{"formula": "RuCo2Ni2", "sg": "C2/m", "case": "(100) surface, 10.8 Å film", "xc": "optPBE-vdW", "N(E) within ~0.2 eV of E_F [states/eV per atom]": 1.594, "spin polarization near the Fermi level [%]": -26.35, "max. atomic spin moment m_s [μ_B]": 1.545}
{"formula": "CaMgIn (001)", "sg": "No. 62", "case": "8.7 Å film", "xc": "HSE06", "N(E) within ~0.2 eV of E_F [states/eV per atom]": 0.743}